crystal & symmetry & functional & shear modulus G [GPa] & Young modulus [GPa] \\
\hline
BaYCl5 & C2/c & r2SCAN meta-GGA & 16 & 42 \\
Zr2Ni3Si4 & Cmce & r2SCAN meta-GGA & 105 & 264 \\
OsSbSe & P21/c & r2SCAN meta-GGA & 98 & 241 \\
Li2Ni2N & P4/mmm & r2SCAN meta-GGA & 58 & 148 \\
InAlSe3 & P61 & r²SCAN+rVV10 & 18 & 46 \\
6H-perovskite Ba$_3$MgSb$_2$O$_9$ & - & r²SCAN+rVV10 & 62 & 157 \\
Ca$_3$In$_2$Br$_8$ & R$\bar{3}$m, No. 166 & r²SCAN+rVV10 & 5 & 14 \\
ureyite (NaCrSi$_2$O$_6$) & - & r²SCAN+U & 80 & 200 \\
Ag$_2$PbHgSe$_2$S$_2$ & C2, No. 5 & r²SCAN+rVV10 & 11 & 30 \\
Ca4Pd4Si3 & C2/c & r2SCAN meta-GGA & 37 & 96 \\
Mg$_4$HgS$_5$ & Cmc2$_1$, No. 36 & r2SCAN meta-GGA & 20 & 53 \\
Ba$_2$RuO$_3$ & Immm, No. 71 & r2SCAN meta-GGA & 37 & 100 \\